{"compound": "orthorhombic MgHg₂Se₂S", "space_group": "Cmc2₁", "system": "(100) surface plane", "method": "HSE06, as a correction to r2SCAN+rVV10", "ionisation energy by HSE06 [eV]": 6.26, "electron affinity by HSE06 [eV]": 4.91}
{"compound": "triclinic CuNbO₃F", "space_group": "P1̄", "system": "(010) surface plane", "method": "HSE06, as a correction to r2SCAN+rVV10", "ionisation energy by HSE06 [eV]": 8.45, "electron affinity by HSE06 at the most stable face [eV]": 4.43}
{"compound": "tetragonal NaZnAs", "space_group": "P4/nmm", "system": "(001) surface plane, against: CdTe", "method": "HSE06, as a correction to r2SCAN+rVV10", "ionisation energy by HSE06 [eV]": 2.65, "electron affinity by HSE06 [eV]": 1.35}
{"compound": "beta-LiGaO₂", "system": "(010) surface plane, atoms: as cut, against: ZnO", "method": "HSE06, as a correction to r2SCAN", "ionisation energy by HSE06 [eV]": 7.24, "electron affinity by HSE06 [eV]": 2.15}
{"compound": "tetragonal SbOBr", "space_group": "P4/nmm", "system": "(001) surface plane", "method": "HSE06, as a correction to r2SCAN+rVV10", "ionisation energy by HSE06 [eV]": 6.96, "electron affinity by HSE06 [eV]": 4.73}
{"compound": "BaSn3O4", "space_group": "P-62c", "system": "(10-10) surface", "method": "HSE06, as a correction to r2SCAN+rVV10", "ionisation energy by HSE06 [eV]": 5.07, "electron affinity by HSE06 [eV]": 2.55}
{"compound": "Cu2CdSnSe2S2", "space_group": "C2", "system": "(100) surface", "method": "HSE06, as a correction to r2SCAN+rVV10", "ionisation energy by HSE06 [eV]": 5.41, "electron affinity by HSE06 at the most stable face [eV]": 4.53}
{"compound": "orthorhombic NiSO₄", "space_group": "Cmcm", "system": "(112) surface plane", "method": "HSE06, as a correction to r2SCAN+U+rVV10", "ionisation energy by HSE06 [eV]": 9.07, "electron affinity by HSE06 [eV]": 4.00}